Simulation summary

Cd2Sn4Se5S (space group Cmmm); r2SCAN+rVV10; mass per unit volume: 6.142 g/cm^3; mean nearest-neighbour distance: 2.756 Å; a-axis lattice constant: 5.919 Å; b: 17.39 Å; c lattice constant: 5.918 Å; average distance from S to its 6 nearest neighbors: 2.875 Å
InAl3Ga2Se5S (space group Cm); r2SCAN+D3(BJ); mass per unit volume: 4.231 g/cm^3; mean nearest-neighbour distance: 2.412 Å; a-axis lattice constant: 16.40 Å; b: 3.763 Å; c lattice constant: 11.93 Å; lattice parameter β (conventional cell): 125.6 degrees
RhCuAg7 (space group Imm2); r²SCAN; mass per unit volume: 10.48 g/cm^3; mean nearest-neighbour distance: 2.761 Å; a-axis lattice constant: 4.073 Å; b: 8.483 Å; c lattice constant: 8.453 Å; average distance from Cu to its 12 nearest neighbors: 2.820 Å
Rb3Li3Zn2CdS6 (space group F222); HSE06; mass per unit volume: 3.452 g/cm^3; mean nearest-neighbour distance: 2.625 Å; a-axis lattice constant: 5.755 Å; b: 13.78 Å; c lattice constant: 17.29 Å; average distance from Cd to its 4 nearest neighbors: 2.557 Å
Pd4PtTe (space group C2/m); PBEsol; mass per unit volume: 13.24 g/cm^3; mean nearest-neighbour distance: 2.735 Å; a-axis lattice constant: 8.737 Å; b: 4.050 Å; c lattice constant: 5.624 Å; lattice parameter β (conventional cell): 109.4 degrees
MoWPt4Si6 (space group Pm); r²SCAN; mass per unit volume: 11.53 g/cm^3; mean nearest-neighbour distance: 2.438 Å; a-axis lattice constant: 5.500 Å; b: 3.500 Å; c lattice constant: 9.195 Å; lattice parameter β (conventional cell): 90.05 degrees
TaNb3S8 (space group Imm2); r2SCAN+D3(BJ); mass per unit volume: 5.176 g/cm^3; mean nearest-neighbour distance: 2.463 Å; a-axis lattice constant: 3.326 Å; b: 23.94 Å; c lattice constant: 5.770 Å; average distance from Ta to its 6 nearest neighbors: 2.466 Å
Sr3CaAu8Al4 (space group Imm2); r²SCAN; mass per unit volume: 8.932 g/cm^3; mean nearest-neighbour distance: 2.795 Å; a-axis lattice constant: 4.468 Å; b: 21.31 Å; c lattice constant: 7.758 Å; average distance from Ca to its 8 nearest neighbors: 3.235 Å
Co8Fe3Ru3Ni2 (space group Fmm2); PBEsol; mass per unit volume: 10.11 g/cm^3; mean nearest-neighbour distance: 2.463 Å; a-axis lattice constant: 7.039 Å; b: 7.041 Å; c lattice constant: 14.04 Å; average distance from Fe to its 12 nearest neighbors: 2.482 Å
Nb2WCu2Al4 (space group Cm); r²SCAN; mass per unit volume: 7.461 g/cm^3; mean nearest-neighbour distance: 2.521 Å; a-axis lattice constant: 9.423 Å; b: 4.210 Å; c lattice constant: 7.930 Å; lattice parameter β (conventional cell): 121.2 degrees
Ta2AsP (space group Cm); r²SCAN; mass per unit volume: 11.72 g/cm^3; mean nearest-neighbour distance: 2.555 Å; a-axis lattice constant: 12.06 Å; b: 3.379 Å; c lattice constant: 6.782 Å; lattice parameter β (conventional cell): 106.5 degrees
Nb3O2N (space group P4/mmm); r²SCAN; mass per unit volume: 7.170 g/cm^3; mean nearest-neighbour distance: 2.101 Å; average distance from O to its 4 nearest neighbors: 2.115 Å; average distance from N to its 4 nearest neighbors: 2.101 Å